DFT (r2SCAN) predicts that RuCuAl (Cmmm) has an EFG V_zz (Ru) of -2.49 ×10²¹ V/m², an EFG asymmetry (Ru) of 0.49, an absolute value of eQV_zz/h at the ruthenium nucleus of 27.7 MHz, a highest-frequency Ru NQR line of 7.98 MHz, an EFG V_zz (Al) of -1.41 ×10²¹ V/m² and an EFG asymmetry (Al) of 0.95. r2SCAN+rVV10 predicts that Sr4GaP4 (P42/nmc) has an EFG V_zz (Sr) of -2.76 ×10²¹ V/m², an EFG asymmetry (Sr) of 0.44, an absolute value of eQV_zz/h at the strontium nucleus of 20.4 MHz, a highest-frequency Sr NQR line of 3.34 MHz, an EFG V_zz (Ga) of 0.92 ×10²¹ V/m² and an EFG asymmetry (Ga) of 0.00. r2SCAN+rVV10 predicts that Tl₂Ag₂ZrSe₄ (C2/m, #12) has an EFG V_zz (Tl) of -4.66 ×10²¹ V/m², an EFG asymmetry (Tl) of 0.26, an EFG V_zz (Ag) of -1.53 ×10²¹ V/m², an EFG asymmetry (Ag) of 0.24, an EFG V_zz (Zr) of 3.91 ×10²¹ V/m² and an EFG asymmetry (Zr) of 0.87. DFT (r2SCAN) gives Hf₆MoIr₅ (Cmmm, #65) an EFG V_zz (Mo) of 1.21 ×10²¹ V/m², an EFG asymmetry (Mo) of 0.28, an absolute value of eQV_zz/h at the molybdenum nucleus of 0.641 MHz and a highest-frequency Mo NQR line of 0.189 MHz. DFT (r2SCAN) gives SmHS (P-6m2) an EFG V_zz (H) of -0.53 ×10²¹ V/m², an EFG asymmetry (H) of 0.00, an absolute value of eQV_zz/h at the hydrogen nucleus of 0.036 MHz, a highest-frequency H NQR line of 0.027 MHz, an EFG V_zz (S) of 1.36 ×10²¹ V/m² and an EFG asymmetry (S) of 0.00. DFT (r2SCAN) gives Zr₃CoGa₅ (P6̄2m, #189) an EFG V_zz (Zr) of -3.64 ×10²¹ V/m², an EFG asymmetry (Zr) of 0.27, an absolute value of eQV_zz/h at the zirconium nucleus of 15.5 MHz, a highest-frequency Zr NQR line of 4.58 MHz, an EFG V_zz (Co) of 1.49 ×10²¹ V/m² and an EFG asymmetry (Co) of 0.00. DFT (r2SCAN) gives Ti₂Fe₂Ir₂InGa (P4̄m2, #115) an EFG V_zz (Fe) of -5.16 ×10²¹ V/m², an EFG asymmetry (Fe) of 0.13, an EFG V_zz (In) of 0.94 ×10²¹ V/m², an EFG asymmetry (In) of 0.00, an absolute value of eQV_zz/h at the indium nucleus of 17.6 MHz and a highest-frequency In NQR line of 2.94 MHz. r2SCAN+rVV10 gives Fr₃IF₂ (Immm, #71) an EFG V_zz (I) of 1.51 ×10²¹ V/m², an EFG asymmetry (I) of 0.64, an absolute value of eQV_zz/h at the iodine nucleus of 25.2 MHz, a highest-frequency I NQR line of 7.08 MHz, an EFG V_zz (F) of -0.30 ×10²¹ V/m² and an EFG asymmetry (F) of 0.70. r2SCAN+rVV10 predicts that CsLiBa₂I₆ (R3, #146) has an EFG V_zz (Cs) of 4.53 ×10²¹ V/m², an EFG asymmetry (Cs) of 0.00, an absolute value of eQV_zz/h at the cesium nucleus of 0.376 MHz, a highest-frequency Cs NQR line of 0.081 MHz and an EFG V_zz (Li) of 0.00 ×10²¹ V/m². DFT (r2SCAN) predicts that Ca₂Ru₂Ga (Immm, #71) has an EFG V_zz (Ca) of -3.30 ×10²¹ V/m², an EFG asymmetry (Ca) of 0.55, an absolute value of eQV_zz/h at the calcium nucleus of 3.26 MHz, a highest-frequency Ca NQR line of 0.676 MHz, an EFG V_zz (Ru) of 11.5 ×10²¹ V/m² and an EFG asymmetry (Ru) of 0.21. DFT (r2SCAN) predicts that YFe (Cmcm, #63) has an EFG V_zz (Y) of -2.48 ×10²¹ V/m², an EFG asymmetry (Y) of 0.35, an EFG V_zz (Fe) of 7.19 ×10²¹ V/m² and an EFG asymmetry (Fe) of 0.03. DFT (r2SCAN) predicts that CeYBiO2 (I4mm) has an EFG V_zz (O) of -0.81 ×10²¹ V/m², an EFG asymmetry (O) of 0.64, an absolute value of eQV_zz/h at the oxygen nucleus of 0.499 MHz and a highest-frequency O NQR line of 0.140 MHz. DFT (r2SCAN) predicts that CaAcAsH2 (Cmcm) has an EFG V_zz (As) of 5.71 ×10²¹ V/m², an EFG asymmetry (As) of 0.64, an absolute value of eQV_zz/h at the arsenic nucleus of 42.9 MHz, a highest-frequency As NQR line of 22.9 MHz, an EFG V_zz (H) of -0.077 ×10²¹ V/m² and an EFG asymmetry (H) of 0.07. r2SCAN+U predicts that Sr₂RhPuO₆ (P2₁/c, #14) has an EFG V_zz (Sr) of -4.40 ×10²¹ V/m², an EFG asymmetry (Sr) of 0.40, an absolute value of eQV_zz/h at the strontium nucleus of 32.5 MHz, a highest-frequency Sr NQR line of 5.34 MHz, an EFG V_zz (Rh) of -1.11 ×10²¹ V/m² and an EFG asymmetry (Rh) of 0.01. DFT (r2SCAN) gives Hf3GeAs2 (Immm) an EFG V_zz (Ge) of 1.26 ×10²¹ V/m², an EFG asymmetry (Ge) of 0.11, an absolute value of eQV_zz/h at the germanium nucleus of 5.97 MHz, a highest-frequency Ge NQR line of 0.994 MHz, an EFG V_zz (As) of -1.02 ×10²¹ V/m² and an EFG asymmetry (As) of 0.11. DFT (r2SCAN) predicts that Pd₄B (C2/c, #15) has an EFG V_zz (B) of 0.10 ×10²¹ V/m², an EFG asymmetry (B) of 0.76, an absolute value of eQV_zz/h at the boron nucleus of 0.101 MHz and a highest-frequency B NQR line of 0.055 MHz. r2SCAN+U predicts that Sr₂MnGe₂O₇ (P4̄2₁m, #113) has an EFG V_zz (Sr) of -6.97 ×10²¹ V/m², an EFG asymmetry (Sr) of 0.35, an absolute value of eQV_zz/h at the strontium nucleus of 51.4 MHz, a highest-frequency Sr NQR line of 8.48 MHz, an EFG V_zz (Mn) of 1.81 ×10²¹ V/m² and an EFG asymmetry (Mn) of 0.00. r2SCAN+rVV10 gives Ag₂In₂TeSe₃ (C2, #5) an EFG V_zz (Te) of -26.4 ×10²¹ V/m² and an EFG asymmetry (Te) of 0.67. r2SCAN+rVV10 predicts that NaIBr (C2/m, #12) has an EFG V_zz (Na) of 0.45 ×10²¹ V/m², an EFG asymmetry (Na) of 0.02, an absolute value of eQV_zz/h at the sodium nucleus of 1.14 MHz, a highest-frequency Na NQR line of 0.569 MHz, an EFG V_zz (I) of 129 ×10²¹ V/m² and an EFG asymmetry (I) of 0.01. r2SCAN+U+rVV10 predicts that AgFeBr₄ (P4̄2c, #112) has an EFG V_zz (Ag) of -0.72 ×10²¹ V/m², an EFG asymmetry (Ag) of 0.00, an EFG V_zz (Fe) of -2.42 ×10²¹ V/m², an EFG asymmetry (Fe) of 0.06, an EFG V_zz (Br) of 18.9 ×10²¹ V/m² and an EFG asymmetry (Br) of 0.94. DFT (r2SCAN) gives K2LaTa5O15 (P4/mbm) an EFG V_zz (K) of 1.64 ×10²¹ V/m², an EFG asymmetry (K) of 0.44, an absolute value of eQV_zz/h at the potassium nucleus of 2.40 MHz, a highest-frequency K NQR line of 1.24 MHz, an EFG V_zz (La) of 1.00 ×10²¹ V/m² and an EFG asymmetry (La) of 0.00. DFT (r2SCAN) gives V₃Mo₂Al (P4/mmm, #123) an EFG V_zz (Mo) of -0.32 ×10²¹ V/m², an EFG asymmetry (Mo) of 0.00, an absolute value of eQV_zz/h at the molybdenum nucleus of 0.172 MHz, a highest-frequency Mo NQR line of 0.052 MHz, an EFG V_zz (Al) of -1.68 ×10²¹ V/m² and an EFG asymmetry (Al) of 0.00. DFT (r2SCAN) gives Ba4PdIn (P21/m) an EFG V_zz (Pd) of -4.12 ×10²¹ V/m², an EFG asymmetry (Pd) of 0.69, an absolute value of eQV_zz/h at the palladium nucleus of 65.8 MHz, a highest-frequency Pd NQR line of 18.3 MHz, an EFG V_zz (In) of -4.77 ×10²¹ V/m² and an EFG asymmetry (In) of 0.12. DFT (r2SCAN) gives Mg₁₄HfZn (Amm2, #38) an EFG V_zz (Hf) of 4.66 ×10²¹ V/m², an EFG asymmetry (Hf) of 0.03, an absolute value of eQV_zz/h at the hafnium nucleus of 379 MHz, a highest-frequency Hf NQR line of 81.3 MHz, an EFG V_zz (Zn) of -5.86 ×10²¹ V/m² and an EFG asymmetry (Zn) of 0.00.